SrPt₂GaAl in I4̄m2, (100)-oriented surface, 10.5 Å thick | r²SCAN | WF: 3.66 eV
Y₅Bi₄Se in I4/m, (100)-oriented surface, 9.7 Å thick | r2SCAN+D3(BJ)-ATM+SOC | WF: 3.47 eV
La₄InGa₂ in R3̄m, (101̄1)-oriented surface, 4.5 Å thick | DFT-LDA | WF: 2.52 eV
Ti₄TaRu₅ in P4/mmm, (110)-oriented surface, 8.7 Å thick | vdW-DF-cx | WF: 4.68 eV
Ti₂Ga in Cmcm, (001)-oriented surface, 4.5 Å thick | HSE | WF: 4.50 eV
Nb₄CoAs in P4/mcc, (101)-oriented surface, 7.8 Å thick | rMS-RPBEl | WF: 3.88 eV
RhPt₅ in Cmmm, (100)-oriented surface, 3.9 Å thick | HSE12 | WF: 5.80 eV
Ir₄Rh in I4/m, (110)-oriented surface, 12.8 Å thick | GGA-PBEsol | WF: 5.14 eV
SrCaRhGa in R3m, (11-20) surface, 10.6 Å film | r²SCAN | WF: 2.97 eV
Ta₂NbP₃ in R32, (101̄0)-oriented surface, 4.9 Å thick | r²SCAN | WF: 4.37 eV
TaP in I4₁md, (100)-oriented surface, 5.0 Å thick | r2SCAN+SOC | WF: 4.77 eV
Mn₄AlC₂As in P6̄m2, (112̄0)-oriented surface, 5.8 Å thick | HISS (remark: doubtful) | WF: 4.43 eV
ZrTiN₂ in I4₁/amd, (001)-oriented surface, 6.6 Å thick | DFT-LDA | WF: 2.91 eV
Ti2VC3 in I4/mmm, (100) surface, 6.0 Å film | r²SCAN | WF: 3.72 eV
Sc2ZrPd in P4/mmm, (110) surface, 7.0 Å film | GGA-PBEsol | WF: 3.53 eV
In₆GaBi₂ in C2/m, (110)-oriented surface, 9.3 Å thick | r²SCAN | WF: 3.97 eV
Sc₄ZnC₂Bi in P6̄m2, (112̄0)-oriented surface, 6.7 Å thick | GGA-PBEsol | WF: 3.01 eV
MoVS₃Se in Pm, two-dimensional (2D) nanosheet, layer count 2 | r2SCAN+D3(BJ) (remark: doubtful) | WF: 5.76 eV
Mo₃Ru₂Ni in P6̄m2, (112̄0)-oriented surface, 6.8 Å thick | r2SCAN+rVV10 | WF: 4.33 eV
BiO₂ in C2/c, (110)-oriented surface, 5.9 Å thick | GGA-PBEsol | WF: 5.62 eV
Pd2Te3 in R-3m, (11-20) surface, 6.0 Å film | GGA-PBEsol | WF: 4.74 eV
Hf₅Fe₄Zn in P4/mmm, (101)-oriented surface, 12.2 Å thick | r²SCAN | WF: 3.98 eV
CaNbBi₂O₈ in Cmmm, (010)-oriented surface, 3.6 Å thick | r2SCAN+D3(BJ)-ATM | WF: 5.55 eV
ZrTiTe₃ in P2₁/m, (010)-oriented surface, 3.8 Å thick | vdW-DF3-opt2 | WF: 4.76 eV